First-principles data

crystal, symmetry, system, method, remark, result
substitutional titanium on the indium site with additional hydrogen in the vicinity of the amorphous Al₂O₃/bixbyite In₂O₃(001) interface, -, 3.7 Å into the bixbyite In2O3 from interface 1, HISS, one site in one model; not checked against measurements, "passivation energy (negative if exothermic) referenced to molecular H₂, for EF at mid-gap in bixbyite In₂O₃ -1.18 eV"
"fluorinated m-ZrO₂(1̄11), F areal density 18.0 × 10¹⁴ cm⁻²", -, "reaction Zr* + 4 F* + 4 HCl(g) → Zr vacancy + ZrCl4(g) + 4 HF(g) at a top Zr atom (originally bonded to already come out onto the surface, 6.4 Å from its site, and has 6 F), in a rebuilt form of the surface, 1.33 nm² cell", ωB97M-V//r²SCAN+rVV10, "r2SCAN+rVV10 missed its lab check on which materials etch; the surface has many rebuilt forms, and lower ones may exist; the surface is metastable, as it has a lower form", "overall reaction energy, normalised to the number of atoms removed 3.41 eV"
amorphous oxide with a metal composition of In:Ga:Zn = 1:1:4, -, "Ga atom (bonded to 4 O; 3.79 Å from the defect) at an O vacancy (charge 0; the missing O was bonded to 1 In, 1 Ga and 2 Zn; nearest metals Ga at 1.6 Å, Zn at 1.7 Å, In at 2.4 Å, Zn at 2.6 Å and Zn at 3.3 Å)", LAK on r²SCAN geometries, such values missed their lab check; a learned potential made the glass, ⁷¹Ga NMR quadrupolar coupling parameter C_Q 11.1 MHz
cerium-doped Pca2_1 HfO₂ (6.25% of cation sites) with the dopants filling neighbouring cation planes perpendicular to the polar c axis successively, -, "stress-free, Hf30Ce2O64 cell, single domain, axis 1 the long one and 3 along the polarization as counted from fluorite", HSE06, not checked against measurements, piezoelectric tensor component e33 -1.38 C m⁻²; piezoelectric tensor component e31 -1.88 C m⁻²; piezoelectric tensor component e32 -1.47 C m⁻²; piezoelectric tensor component e15 -0.29 C m⁻²; piezoelectric tensor component e24 0.54 C m⁻²
wurtzite GaN, P6₃mc, "Ge_N, net spin 2 μB at charge +3 and 3 μB at charge +2", r2SCAN, "one charge is never the lowest (negative U); the same atoms are lower as another defect; the spin is unsure; a lower electronic state was found; one vibration describes it poorly; one charge would lose its carrier to a band; from an extrapolated curve; such barriers missed their lab check, and real ones can be far lower", "classical electron trapping barrier from configuration-coordinate potential energy curves, defect charge +3 before capture 0.12 eV"
Ba2Cd3Bi4, Cmce, "r2SCAN structure, axes a < c < b", r²SCAN + SOC + Boltzmann transport with a constant relaxation time, "the same calculation in r2SCAN missed its lab check on Hall coefficients for a constant mean free path; without dispersion, so weakly bound layers or chains may lie too far apart; the mean Hall coefficient's sign depends on the scattering that is assumed; may not be converged; so anisotropic that a polycrystal's value can lie far from the mean", "ordinary RH at 295 K (H ∥ a, low-field limit, negative if electron-like) 21.9 ×10⁻¹⁰ m³/C; low-field Hall coefficient R0 for H ∥ b at T = 295 K 3.40 ×10⁻¹⁰ m³/C; initial slope dρ_H/dB of the ordinary Hall resistivity at 295 K for B ∥ c (negative if electron-like) -5.52 ×10⁻¹⁰ m³/C; ordinary RH at 295 K (low-field limit, directional average, negative if electron-like) 6.60 ×10⁻¹⁰ m³/C"
wurtzite AlN, P63mc, "P on N's site, charge +3, spin 1/2, about C1 symmetry, nucleus: P with 1 N at 1.78 Å and 4 Al at 2.22 to 2.51 Å, part of the defect and with the most spin", PBEsol on HSE06 geometries, "a lower, rearranged state exists; the isotropic part lacks core polarization; in a test radical the isotropic part was over 25% off the all-electron value", ³¹P Fermi contact hyperfine constant 80.3 MHz; b(³¹P) (A∥ = a + 2b) 187 MHz
adlayer of dmpd on Ru(10-15), -, "1.69 nm² cell, dmpd: 2,4-dimethylpentadienyl", RPBE//rev-vdW-DF2, "not checked against measurements; a forced packing, past saturation", "E_f per adsorbate at 3.0 nm⁻² (average, referenced to CH₄(g) and H₂(g)) 8.03 eV"
"dehydrated amorphous SiO₂ with strained, exposed Si sites and 1.4 free OH/nm²", -, "C atom (bonded to 3 H and Si; one of 3 alike) of intact adsorbed SiMe3(NEt2), coverage 0.69 per nm²", PBEsol ΔSCF on r²SCAN+rVV10 geometries, "not checked against measurements; one small patch, and a learned potential made the glass; the surface is metastable, as it has a lower form", core-level C 1s binding-energy shift (relative to C bonded to 3 H and Si in gaseous SiMe3(NEt2)) 0.85 eV
Re(0001) with a terrace Br density of 1.0 per nm², -, "etch step *ReBr + *Br → ReBr2(g) (the Re is an adatom, and takes Br from the terrace), 1.05 nm² cell", rev-vdW-DF2//r²SCAN+rVV10, not checked against measurements, "ΔE to the adsorbed final state, prior to desorption 0.20 eV"
GaInO₄Zn, P2/m, "N_O–v_O pair, with its cations ordered, on the O site with 2 Ga + 2 Zn neighbours at a mean 1.99 Å and the O site with 2 Ga + 2 Zn neighbours at a mean 2.03 Å, net spin 1 μB at charge 0 and 0 μB at charge -1", DD-r²SCAN, "one charge is never the lowest (negative U); from an extrapolated curve; such barriers missed their lab check, and real ones can be far lower", "height of the crossing point above the initial-state minimum in the configuration coordinate diagram, hole capture at q = -1 1.42 eV"
CH₃C(CH₂)CH₃* → CH₃C(CH)CH₃* + H* on the Si-terminated (101̄1) surface of hexagonal MoSi₂, -, -, rev-vdW-DF2, not checked against measurements, ΔE_rxn (species adsorbed separately) 0.21 eV
the gas-phase ion-pair formation e⁻ + ZrCp(OH) → ZrCp⁺ + OH⁻ + e⁻, -, -, CCSD(T)//ωB97X-D3(BJ), not checked against measurements, thermochemical threshold at 0 K 9.46 eV
aqueous half-reaction [VO(OH)(H2O)4]²⁺ + e⁻ ⇌ [VO(OH)(H2O)4]⁺, -, -, ωB97M-V/SMD//B3LYP-D4 with 12 explicit outer waters, the method's mean absolute error on like measurements is 0.19 V, standard half-cell reduction potential versus SHE 1.33 V
4H-CSi, -, "O_C–O_C pair, 4H polytype, charge 0, C1 symmetry, local vibrational mode: the highest of 2, mainly a stretch of Si-O", r2SCAN, may lie within the host's longitudinal optical band, squared amplitude of the normalized mass-weighted eigenvector on a C atom close to the defect 0.56; fractional contribution to the mode's kinetic energy from the defect oxygen atom whose nearest silicon neighbour is closer 0.28; squared amplitude of the normalized mass-weighted eigenvector on a Si atom 1.67 Å from the defect O 0.05; vibration angle from the c-axis for the defect O atom that is closer to its nearest Si neighbor 82 °
Al, Fm-3m, "Y on Al's site at the intrinsic stacking fault on (111), relative to its site in the bulk", RPBE on rescaled r²SCAN geometries (VASP), not checked against measurements, "segregation energy in a hexagonally stacked layer 1.2 Å from the fault centre -0.249 eV; E_seg (cubic stacking, 3.5 Å from the fault midplane) -0.135 eV"